r²SCAN+rVV10 predicts that triclinic AgCu2PO4 (P1, triclinic) has a maximum magnetic moment on an individual atom of 0.71 μ_B, a saturation magnetization of 0.01 T, a magnitude of the spin polarisation of the Fermi-level density of states of 5 % and a ferromagnetic stabilization energy relative to the lowest competing magnetic order of -9 meV per magnetic atom.

r²SCAN predicts that Co4Sn5 (C2/m) (remark: the magnetic order is undecided) has a maximum magnetic moment on an individual atom of 1.56 μ_B and a ferromagnetic stabilization energy relative to the lowest competing magnetic order of -2 meV per magnetic atom.

r²SCAN+U+rVV10 predicts that triclinic CuCoO(AsO4) (P-1, triclinic) has a maximum magnetic moment on an individual atom of 2.67 μ_B and a magnitude of the spin polarisation of the Fermi-level density of states of 100 %.

r²SCAN gives cubic Ti4Mn2N (Fd-3m, cubic) a maximum magnetic moment on an individual atom of 2.80 μ_B, a saturation magnetization of 0.32 T, a magnitude of the spin polarisation of the Fermi-level density of states of 1 % and a ferromagnetic stabilization energy relative to the lowest competing magnetic order of 71 meV per magnetic atom.